GGA-PBEsol run on In5AgY3 (P31m), Va_Y⁰, 27-atom cell, from the pure elements finished: E_f = 2.48 eV
HSE06 run on CrZr6N7 (R-3m) finished: density of states within about 0.4 eV of the Fermi energy = 0.244 states/eV per atom, spin polarisation of the electronic states near the Fermi level = -5.55 %, largest atomic spin magnetic moment = 2.534 Bohr magnetons
WC run on Al3Cu12Ge (Im-3m) finished: density of states within about 0.4 eV of the Fermi energy = 0.291 states/eV per atom
SG4 run on Pt3NiNb4 (Fmm2) (remark: doubtful: it includes the strain energy of another functional's geometry) finished: ΔH_mix relative to NbPt (Pmma) and NbNi (Pmma) = 13.03 meV atom⁻¹
GGA-PBEsol run on Zn3Se2Te (P63mc) finished: calculated minimum direct band gap = 0.510 eV
r²SCAN+D3(BJ) run on TaHfSSe3 (P3m1) finished: unit cell dimension a = 3.590 Å, lattice parameter c = 12.28 Å
LDA run on In2Hf, thin (001)-oriented layer, about 13 Å thick finished: density of states within about 0.2 eV of the Fermi energy = 0.436 states/eV per atom
GGA-PBEsol run on Zn3CaGe2 (C2/m) finished: density of states within about 0.4 eV of the Fermi energy = 0.247 states/eV per atom
r²SCAN run on AgY2Se(110) surface (Cmcm), 11.7 Å film finished: vacuum work function = 2.84 eV
r²SCAN run on ordered Si0.5Ge2.5N4 (Pm), Si_Ge⁰ (site 5 of 5), 28-atom cell finished: calculated largest energy gap near the Fermi level = 3.038 eV, calculated HOMO-LUMO gap = 3.038 eV
PBEsol+DMFT run on GaNi6Mn (P4/mmm), Fe_Ni (next to 4 Mn and 8 Ni), 1 in 24 finished: maximum long-time d-shell magnetic moment in the paramagnetic phase = 3.370 Bohr magnetons, largest instantaneous d-electron local moment = 3.575 Bohr magnetons
r²SCAN+D3(BJ) run on SnPdS4 (C2/m), S_i⁰, 36-atom cell finished: greatest distance moved by any host atom = 0.401 Å
GGA-PBEsol run on MgZn2S2Se (Imm2), (010) surface, 11.8 Å film finished: CBM depth below vacuum = 3.81 eV
vdW-DF-C09 run on Sn2SSe3 (P2/m), sheet, 2 layers finished: IP = 6.22 eV
LDA run on Ge3C (Imm2) finished: calculated band gap E_g = 0.00 eV
r²SCAN run on Nb4AlC3 (P63/mmc), Cd substituting for Al, 16.7% Cd finished: density of states within about 0.4 eV of the Fermi energy = 0.267 states/eV per atom
PBEsol+D3(BJ) run on beta-tritin tetranitride finished: average volume per atom = 16.6 A^3/atom
r²SCAN run on silver bismuth ditelluride (R-3m), I_Te, 1 in 14 finished: substitution energy = -0.03 eV
r²SCAN+rVV10 run on InP, (110) film, about 10 Å thick finished: IP = 5.43 eV
GGA-PBEsol run on Li2KSb (Pmmn) finished: heat of formation = -0.57 eV atom⁻¹
r²SCAN run on Mg2CuAl (P63/mmc), (11-20) surface, 10.9 Å film finished: vacuum work function = 4.10 eV
HSE06 run on SnYMg14 (Amm2), C_i⁰, 32-atom cell finished: density of states within about 0.4 eV of the Fermi energy = 0.355 states/eV per atom
PET-OMAD-S (machine-learned potential) run on Al3Cu8Ni (C2), Au_Cu (site 5 of 5), 1 in 32 finished: substitution energy = -0.15 eV
r²SCAN run on Fe2ScSr3O9 (P-3m1) finished: density of states within about 0.4 eV of the Fermi energy = 0.154 states/eV per atom, largest atomic spin magnetic moment = 2.929 Bohr magnetons